Computed values

Q: What does r²SCAN+U give for the (01-12) surface of NiMnF6 (space group R-3)?
A: The γ_surf is 0.47 J/m².

Q: What does PBEsol give for a (11-1)-oriented surface of monoclinic Sn4Ni3 (space group #12) (without spin polarization)?
A: The γ_surf is 1.17 J/m².

Task: estimate the r²SCAN+rVV10 result for the (110) surface of SiClF3 (space group P21).
Answer: γ_surf 0.10 J/m²

Task: estimate the r²SCAN+rVV10 result for a (100)-oriented surface of orthorhombic strontium hydroxide (space group #62).
Answer: γ_surf 0.44 J/m²

Task: estimate the r²SCAN result for a (110)-oriented surface of cubic ZnHf (space group #221).
Answer: γ_surf 1.95 J/m²

Task: estimate the r²SCAN+rVV10 result for the (100) surface of Au2GeSeS2 (space group Cmc21).
Answer: γ_surf 0.19 J/m²

Task: estimate the r²SCAN+rVV10 result for a (010)-oriented surface of monoclinic Al2InSb3 (space group #9).
Answer: γ_surf 0.66 J/m²

Q: What does r²SCAN give for a (001)-oriented surface of tetragonal Fe5Mn (space group #123)?
A: The γ_surf is 1.81 J/m².

Q: What does r²SCAN give for a (331)-oriented surface of L21 InAu2Th (remark: perhaps lowered by a distortion)?
A: The γ_surf is 1.03 J/m².

Task: estimate the r²SCAN result for a (212)-oriented surface of tetragonal InRhAu2 (space group #123).
Answer: γ_surf 1.26 J/m²

Q: What does r²SCAN give for the (11-2) surface of BaCaCoN2 (space group C2/m)?
A: The γ_surf is 0.69 J/m².

Q: What does r²SCAN give for a (211)-oriented surface of Heusler SnMnCu2?
A: The γ_surf is 1.01 J/m².

Q: What does r²SCAN give for a (331)-oriented surface of cubic triiron aluminide (space group #225)?
A: The γ_surf is 2.29 J/m².

Task: estimate the r²SCAN+rVV10 result for the (001) surface of Ga2AlPSe3 (space group Cm).
Answer: γ_surf 0.66 J/m²

Task: estimate the r²SCAN result for a (10-17)-oriented surface of alpha-NaFeO2-type potassium bismuth sulfide.
Answer: γ_surf 0.34 J/m²

Task: estimate the r²SCAN result for a (110)-oriented surface of tetragonal indium monotelluride (space group #140) (remark: may be polar).
Answer: γ_surf 0.38 J/m²

Q: What does r²SCAN give for a (010)-oriented surface of monoclinic Sc8As4Se3 (space group #12)?
A: The γ_surf is 0.67 J/m².

Task: estimate the r²SCAN+rVV10 result for a (10-10)-oriented surface of wurtzite aluminum nitride (space group #186).
Answer: γ_surf 2.62 J/m²

Task: estimate the r²SCAN result for a (001)-oriented surface of orthorhombic Rh6FeB3 (space group #36).
Answer: γ_surf 2.08 J/m²

Q: What does r²SCAN give for a (203)-oriented surface of tetragonal ordered PtSe0.25S0.75 (space group #115) (remark: may be polar)?
A: The γ_surf is 1.00 J/m².

Task: estimate the r²SCAN result for a (310)-oriented surface of cubic Be3ZnTe4 (space group #215) (remark: perhaps lowered by a distortion).
Answer: γ_surf 0.60 J/m²

Q: What does r²SCAN give for the (115) surface of Pt6Si5 (space group P21/m)?
A: The γ_surf is 1.63 J/m².

Q: What does r²SCAN+rVV10 give for a (30-1)-oriented surface of monoclinic ordered ZnSnAs1.5P0.5 (space group #5)?
A: The γ_surf is 0.87 J/m².

Task: estimate the r²SCAN+rVV10 result for a (321)-oriented surface of tetragonal SnMnTl2Te4 (space group #121).
Answer: γ_surf 0.40 J/m²

Q: What does r²SCAN give for a (310)-oriented surface of monoclinic Sc6Te2Se (space group #12)?
A: The γ_surf is 0.83 J/m².

Task: estimate the r²SCAN result for a (001)-oriented surface of tetragonal NiTc (space group #141) (without spin polarization).
Answer: γ_surf 2.88 J/m²

Q: What does r²SCAN give for a (311)-oriented surface of cubic SnMnCo2 (space group #225)?
A: The γ_surf is 1.72 J/m².

Task: estimate the r²SCAN+U result for a (021)-oriented surface of perovskite RhTbO3.
Answer: γ_surf 2.00 J/m²

Q: What does r²SCAN give for a (010)-oriented surface of orthorhombic AlCuTa (space group #38)?
A: The γ_surf is 2.29 J/m².

Q: What does r²SCAN+rVV10 give for a (10-14)-oriented surface of rhombohedral YNa2KI6 (space group #146)?
A: The γ_surf is 0.24 J/m².

Q: What does r²SCAN give for a (113)-oriented surface of tetragonal PtRhMn6 (space group #123)?
A: The γ_surf is 1.83 J/m².

Task: estimate the r²SCAN result for the (110) surface of LaRh2B2C (space group I4/mmm).
Answer: γ_surf 1.57 J/m²